When K2Cu7Sn2O12 [C2/m] is calculated with r²SCAN+U+rVV10, the bulk modulus is 60 GPa.
We ran r²SCAN on ZnSnF6 [R-3] and found that its bulk modulus is 26 GPa.
We ran r²SCAN+D4 on Y8C3 [R-3m] and found that its bulk modulus is 56 GPa.
We ran r²SCAN on mikasaite (iron(III) sulfate) and found that its bulk modulus is 50 GPa.
We ran r²SCAN on Ta48MnSi15 [P1] and found that its bulk modulus is 214 GPa.
We ran r²SCAN on Lu2ZrO5 [Cmcm] and found that its bulk modulus is 159 GPa.
We ran r²SCAN on NaNbO3 (sodium niobium oxide) [R3c] and found that its bulk modulus is 119 GPa. As measured, NaNbO3 (Pbcm) has a bulk modulus of 157.5 GPa (298 K).
When Mn4N3 [Cmmm] is calculated with r²SCAN, the bulk modulus is 133 GPa.